Computed values

* monoclinic copper difluoride: rev-vdW-DF2 (remark: not checked against measurements; open d shells are described poorly without a U) Gibbs free energy of formation at 200 °C from solid Cu and F2 gas at 1 bar (harmonic approximation) -1.322 eV/atom, Gibbs free energy of formation at 300 °C from solid Cu and F2 gas at 1 bar (harmonic approximation) -1.270 eV/atom, Gibbs free energy of formation at 400 °C from solid Cu and F2 gas at 1 bar (harmonic approximation) -1.219 eV/atom
* WOCl3 (tungsten(V) oxytrichloride) (P4_2/mnm): rev-vdW-DF2 (remark: not checked against measurements; has imaginary modes) harmonic free energy of formation at 200 °C from solid W and O2 gas at 1 bar and Cl2 gas at 1 bar -1.079 eV/atom, harmonic free energy of formation at 300 °C from solid W and O2 gas at 1 bar and Cl2 gas at 1 bar -1.015 eV/atom, harmonic free energy of formation at 400 °C from solid W and O2 gas at 1 bar and Cl2 gas at 1 bar -0.951 eV/atom
* CuP10 (P-1): r²SCAN+rVV10//rev-vdW-DF2 (remark: not checked against measurements) ΔGf at T = 200 °C (harmonic, reference states: solid Cu, black P) -0.067 eV/atom, ΔGf at T = 300 °C (harmonic, reference states: solid Cu, black P) -0.066 eV/atom, ΔGf at T = 400 °C (harmonic, reference states: solid Cu, black P) -0.065 eV/atom
* NbBr4 (niobium(IV) bromide) (C2/m): rev-vdW-DF2 (remark: not checked against measurements) Gibbs free energy of formation at 200 °C from solid Nb and Br2 gas at 1 bar (harmonic approximation) -0.836 eV/atom, Gibbs free energy of formation at 300 °C from solid Nb and Br2 gas at 1 bar (harmonic approximation) -0.772 eV/atom, Gibbs free energy of formation at 400 °C from solid Nb and Br2 gas at 1 bar (harmonic approximation) -0.709 eV/atom